First-principles data

NiPtFe4 (P6/mmm, No. 191), +2% biaxial strain in the (0001) plane by PBEsol+DMFT → computed bandgap 0.00 eV
Al2InC (P6_3/mmc, No. 194) by HSEsol → computed bandgap 0.00 eV
ScYCO (P6_3mc, No. 186), on the lattice of YAlCO by ωB97X → computed bandgap 7.22 eV
MnPdP (Pmmn), spins parallel by DFT (LDA) → computed bandgap 0.00 eV